First-principles data

| compound | symmetry | system | functional | result |
|---|---|---|---|---|
| La2AgAu3Sn4 | #115 | V_{Au}^0 center (4-fold site), 30-atom supercell | r2SCAN | D(E) averaged from about 0.4 eV below to about 0.4 eV above EF 0.393 states/eV per atom |
| ScPdZn4 | F-43m | neutral H interstitial, 24-atom cell | HSE06 | D(E) averaged from about 0.4 eV below to about 0.4 eV above EF 0.430 states/eV per atom |
| RuNbO4 | P-421m | Se substituting for O (next to 1 Nb and 2 Ru), 1 in 16 | LDA | D(E) averaged from about 0.4 eV below to about 0.4 eV above EF 0.368 states/eV per atom |
| TiNbW4N6 | #25 | - | r2SCAN | D(E) averaged from about 0.4 eV below to about 0.4 eV above EF 0.399 states/eV per atom |
| CaRhCu4 | #216 | V_{Rh}^0 center, 24-atom supercell | r2SCAN | D(E) averaged from about 0.4 eV below to about 0.4 eV above EF 0.387 states/eV per atom |
| Ag2Al | #8 | - | TM | D(E) averaged from about 0.4 eV below to about 0.4 eV above EF 0.278 states/eV per atom |
| Nb2W5C7 | P-6m2 | N substituting for C (site 2 of 4), 3.57% N | r²SCAN+SOC | D(E) averaged from about 0.4 eV below to about 0.4 eV above EF 0.296 states/eV per atom |
| Ca2YCu4Ge4 | #12 | La_{Ca} center, 1 out of 6 | HSE06 | D(E) averaged from about 0.4 eV below to about 0.4 eV above EF 0.315 states/eV per atom |
| Ti3InS6 | #164 | V_{Ti}^0 center (site 2 of 2), 30-atom supercell | r2SCAN | D(E) averaged from about 0.4 eV below to about 0.4 eV above EF 0.270 states/eV per atom |
| Ti2Pt2Pd | #127 | V_{Ti}^0 center, 30-atom supercell | r²SCAN+SOC | D(E) averaged from about 0.4 eV below to about 0.4 eV above EF 0.659 states/eV per atom |
| HfZr2Ru3Ge2Si | #38 | - | HISS | D(E) averaged from about 0.4 eV below to about 0.4 eV above EF 0.296 states/eV per atom |
| Sr2CoAuN | #123 | - | BEEF-vdW | D(E) averaged from about 0.4 eV below to about 0.4 eV above EF 0.458 states/eV per atom |
| ZrMn6AlSn5 | #187 | Zr_{Sn}^0 center (site 1 of 4), 39-atom supercell | LDA | D(E) averaged from about 0.4 eV below to about 0.4 eV above EF 0.844 states/eV per atom; spin polarisation near the Fermi level 10.86 %; max. atomic spin moment ms 2.040 Bohr magnetons |
| Sr3PtPd8 | C2/m | neutral Sr interstitial, 36-atom cell | HSE06 | D(E) averaged from about 0.4 eV below to about 0.4 eV above EF 0.398 states/eV per atom |
| BaSrIrBiO6 | P1 | - | GAM | D(E) averaged from about 0.4 eV below to about 0.4 eV above EF 0.376 states/eV per atom; spin polarisation near the Fermi level -68.21 %; max. atomic spin moment ms 1.083 Bohr magnetons |
| Ru4FeAl5 | #123 | Ru_{Al}^0 center (site 1 of 3), 40-atom supercell | r2SCAN | D(E) averaged from about 0.4 eV below to about 0.4 eV above EF 0.549 states/eV per atom; spin polarisation near the Fermi level -17.60 %; net spin magnetisation per cell 12.25 Bohr magnetons; max. atomic spin moment ms 2.398 Bohr magnetons |